## MgZrO3 [R3c]
DFT (r2SCAN) results
highest polar longitudinal frequency: 757 cm-1

## AgBiFe2O8 [#1]
PBEsol+U results
highest polar longitudinal frequency: 1000 cm-1

## CrLa2CaO6 [#2]
r2SCAN+U and HSE06 results
highest polar longitudinal frequency: 717 cm-1

## MnAg2F6 [#12]
r2SCAN+U and HSE06 results
remark: has imaginary modes
highest polar longitudinal frequency: 663 cm-1